At the r2SCAN ΔSCF level, the nearest metal to an H on metal at an O vacancy holding one H (charge -1; with two electrons trapped on metals) in a-InGaZnO$_{4}$ obtained at a quenching rate of 270 K ps⁻¹ (remark: not checked against measurements; a learned potential made the glass; without the cell's charged background, about 0.2 eV higher per unit of positive charge; most sites may ionize in a larger cell; most sites include a lasting rearrangement of the glass; most sites are probably less stable than at charge +1) shows a ΔE$_{B}$(Zn 2p) relative to the Zn average in the defect-free film (mean of 9 sites where the atom is Zn) of 0.25 eV, a ΔE$_{B}$(Zn 2p) relative to the Zn average in the defect-free film (minimum of 9 Zn sites) of 0.01 eV and a Zn 2p core-level binding energy shift relative to the Zn average in the defect-free film (maximum over 9 sites where the atom is Zn) of 0.67 eV.

At the LAK ΔSCF on r2SCAN geometries level, a Zn atom (neighbours O at 2.01, 2.04, 2.05 and 2.13 Å; H at 1.76 Å; nearest metal Zn at 2.78 Å; 1.76 Å from the defect) at an O vacancy holding one H (charge +1; as H on metal; the missing O was bonded to 1 In and 3 Zn; nearest metals Zn at 1.8 Å, Zn at 2.0 Å, In at 2.4 Å, Zn at 2.5 Å and Zn at 3.0 Å) in amorphous oxide of In and Zn in the atomic ratio 1:3 (remark: not checked against measurements; a learned potential made the glass; without the cell's charged background, about 0.2 eV higher per unit of positive charge) shows a Zn 2p core-level binding energy shift relative to the Zn average in the defect-free film of 0.12 eV.

At the LAK ΔSCF on r2SCAN geometries level, a Zn atom (neighbours O at 1.99, 1.99, 1.99 and 2.07 Å; H at 1.78 Å; nearest metal Zn at 2.93 Å; 1.78 Å from the defect) at an O vacancy with one H 2.9 Å away (charge -1; as H on metal; the missing O was bonded to 1 In and 3 Zn; the metals nearest to the vacant site are Zn at 1.5 Å, Zn at 1.6 Å, Zn at 1.9 Å, In at 2.7 Å and In at 2.9 Å) in amorphous oxide of In and Zn in the atomic ratio 1:2 (remark: not checked against measurements; a learned potential made the glass; metals trap two of the electrons, and in HSE06 such forms are almost never as stable as charge +1; without the cell's charged background, about 0.2 eV higher per unit of positive charge) shows a Zn 2p core-level binding energy shift relative to the Zn average in the defect-free film of -0.17 eV.

At the LAK ΔSCF on r2SCAN geometries level, a Zn atom (neighbours O at 1.86, 1.87, 2.11 and 2.42 Å; nearest metal Ga at 2.81 Å; 2.44 Å from the defect) at an O vacancy (charge +2; the missing O was bonded to 2 Ga and 1 Zn; nearest metals Ga at 1.8 Å, Zn at 2.4 Å, Ga at 2.5 Å, Ga at 3.2 Å and Ga at 3.5 Å) in amorphous oxide of Ga and Zn in the atomic ratio 5:1 (remark: not checked against measurements; a learned potential made the glass; without the cell's charged background, about 0.2 eV higher per unit of positive charge) shows a Zn 2p core-level binding energy shift relative to the Zn average in the defect-free film of 0.87 eV.

At the HSE06 ΔSCF on r2SCAN geometries level, a V$_\text{S}$-Na$_\text{Zn}$ pair in sphalerite (ZnS) (charge +1, atom: Zn with 3 S at 2.24 to 2.25 Å, 3.0 Å from the defect) (remark: such values missed their lab check, which had only other elements) shows a change in zinc 2p binding energy from its perfect-crystal value of 1.17 eV.

At the r2SCAN ΔSCF on HSE06 geometries level, a Zn atom (bonded to 4 O at 1.88 to 2.02 Å; 5.0 Å from the defect's centre; 6.9 Å into the amorphous InGaZn4O7 from the other interface) at N on O's site with added H (charge +6; 4.0 Å into the amorphous InGaZn4O7 from the interface) in a stack of amorphous HfO$_{2}$/amorphous InGaZn$_{4}$O$_{7}$ heterostructure (remark: atoms' shifts narrowly missed their lab check; one small model of the interface; includes a wider rearrangement of the stack; an unsure alignment; atoms move off their sites) shows a Zn 2p chemical shift relative to the same atom in the absence of the defect of 0.10 eV.

At the LAK ΔSCF on r2SCAN geometries level, a Zn atom (neighbours O at 1.97, 1.99 and 2.03 Å; H at 1.54 Å; nearest metal Zn at 2.97 Å; 1.54 Å from the defect) at an O vacancy with one H 2.6 Å away (charge -1; as H on metal; the missing O was bonded to 2 In and 2 Zn; the metals nearest to the vacant site are In at 1.6 Å, In at 1.9 Å, Zn at 2.6 Å, Zn at 2.7 Å and Zn at 2.9 Å) in amorphous In-Ga-Zn oxide (In:Ga:Zn = 5:1:6) (remark: not checked against measurements; a learned potential made the glass; it may ionize in a larger cell; metals trap two of the electrons, and in HSE06 such forms are almost never as stable as charge +1; without the cell's charged background, about 0.2 eV higher per unit of positive charge) shows a Zn 2p core-level binding energy shift relative to the Zn average in the defect-free film of 0.12 eV.

According to HSE06 ΔSCF on r2SCAN geometries, a Zn atom (neighbours O at 1.96, 2.00, 2.18 and 2.29 Å; H at 1.57 Å; nearest metal Ga at 2.94 Å; 1.57 Å from the defect) at interstitial H (charge -1; as H on metal; nearest metals Zn at 1.6 Å, In at 2.0 Å, In at 2.7 Å, Ga at 3.1 Å and In at 3.4 Å) in amorphous In-Ga-Zn oxide (In:Ga:Zn = 3:1:1) (remark: not checked against measurements; a learned potential made the glass; usually not the lowest form at this charge; without the cell's charged background, about 0.2 eV higher per unit of positive charge) has a Zn 2p core-level binding energy shift relative to the Zn average in the defect-free film of 0.04 eV.